InAlSn₂ in P4/mmm, No. 123 by HSE → calculated band gap 0.00 eV
PtTe5 in Cmmm, at 4.5 GPa by optPBE-vdW → calculated band gap 0.00 eV
ZrTa₂NbB₄ in Pmm2, No. 25 by HISS+SOC → calculated band gap 0.00 eV
Nb6C2ON3 in Cm, +1.2% biaxial strain in the (001) plane by GGA-PBEsol → calculated band gap 0.00 eV